First-principles data

According to RPBE, Mo3Si (trimolybdenum silicide) (#223) (Cr3Si structure, under uniaxial tensile stress along [110]) has a tensile Cauchy stress σ at a strain of 1% of 2.91 GPa, a tensile Cauchy stress σ at a strain of 2.5% of 6.95 GPa, a tensile Cauchy stress σ at a strain of 5% of 12.9 GPa, a tensile Cauchy stress σ at a strain of 7.5% of 17.8 GPa, a tensile Cauchy stress σ at a strain of 10% of 21.7 GPa and a tensile Cauchy stress σ at a strain of 12.5% of 24.3 GPa.
At the r2SCAN meta-GGA level, an ordered alloy with Mg on 1 of 16 Ge sites in Ge (Fd-3m) (neutral Ge15Mg cell of symmetry F-43m, in tension along [111], other stresses relaxed) shows a tensile Cauchy stress σ at a strain of 1% of 0.90 GPa, a tensile Cauchy stress σ at a strain of 2.5% of 2.17 GPa, a tensile Cauchy stress σ at a strain of 5% of 4.22 GPa, a tensile Cauchy stress σ at a strain of 7.5% of 6.37 GPa, a tensile Cauchy stress σ at a strain of 10% of 8.48 GPa and a tensile Cauchy stress σ at a strain of 12.5% of 10.0 GPa.
According to r2SCAN meta-GGA, Al3Sc (scandium trialuminide) (#221) (L12 phase, under P = 4 GPa, tensile loading along [100], remaining stress components relaxed, stress and strain referred to the hydrostatically compressed state) (remark: past the first instability in r2SCAN) has a tensile Cauchy stress σ at a strain of 15% of 18.8 GPa, a tensile Cauchy stress σ at a strain of 17.5% of 19.7 GPa, a tensile Cauchy stress σ at a strain of 20% of 20.9 GPa, a tensile Cauchy stress σ at a strain of 22.5% of 21.9 GPa, a tensile Cauchy stress σ at a strain of 25% of 22.6 GPa and a tensile Cauchy stress σ at a strain of 27.5% of 23.1 GPa.
According to RPBE, an ordered alloy with Sn on 1 of 8 In sites in InP (F-43m) (neutral In7SnP8 cell of symmetry F-43m, in tension along [111], other stresses relaxed) has a tensile Cauchy stress σ at a strain of 15% of 8.39 GPa, a tensile Cauchy stress σ at a strain of 16% of 8.41 GPa, a tensile Cauchy stress σ at a strain of 17.5% of 8.32 GPa and a tensile Cauchy stress σ at a strain of 20% of 7.27 GPa.
At the DFT (PBEsol) level, SiC (P63mc) (6H polytype, in tension along [2-1-10], other stresses relaxed) shows a tensile Cauchy stress σ at a strain of 1% of 4.51 GPa, a tensile Cauchy stress σ at a strain of 2.5% of 10.8 GPa, a tensile Cauchy stress σ at a strain of 5% of 20.3 GPa, a tensile Cauchy stress σ at a strain of 7.5% of 28.5 GPa, a tensile Cauchy stress σ at a strain of 10% of 35.4 GPa and a tensile Cauchy stress σ at a strain of 12.5% of 41.1 GPa.
According to RPBE, RuO2 (P42/mnm) (rutile-type structure, in tension along [110], other stresses relaxed) (remark: past the peak, where the crystal may have given way; past the first instability in r2SCAN) has a tensile Cauchy stress σ at a strain of 9.1% of 18.1 GPa.
According to DFT (PBEsol), an ordered alloy with Pb on 1 of 16 Ru sites in Ru (elemental ruthenium) (#194) (charge-neutral Ru15Pb cell with P-6m2 symmetry, under [0001] uniaxial tensile stress, remaining stresses zero) has a tensile Cauchy stress σ at a strain of 1% of 4.59 GPa, a tensile Cauchy stress σ at a strain of 2.5% of 10.9 GPa, a tensile Cauchy stress σ at a strain of 5% of 20.1 GPa, a tensile Cauchy stress σ at a strain of 7.5% of 27.0 GPa, a tensile Cauchy stress σ at a strain of 10% of 30.8 GPa and a tensile Cauchy stress σ at a strain of 12.5% of 31.4 GPa.
At the RPBE level, IrAl3 (#194) (Na3As structure, under uniaxial tensile stress along [0001]) shows a tensile Cauchy stress σ at a strain of 1% of 2.97 GPa, a tensile Cauchy stress σ at a strain of 2.5% of 7.02 GPa, a tensile Cauchy stress σ at a strain of 5% of 12.6 GPa, a tensile Cauchy stress σ at a strain of 7.5% of 17.0 GPa, a tensile Cauchy stress σ at a strain of 10% of 20.2 GPa and a tensile Cauchy stress σ at a strain of 12.5% of 22.0 GPa.
At the DFT (PBEsol) level, PtSi (Pnma) (MnP-type structure, axes b < a < c, in tension along [001], other stresses relaxed) (remark: in r2SCAN the structure is unstable, or nearly so, even before it's strained) shows a tensile Cauchy stress σ at a strain of 13.8% of 16.0 GPa, a tensile Cauchy stress σ at a strain of 14.4% of 15.9 GPa and a tensile Cauchy stress σ at a strain of 15% of 15.1 GPa.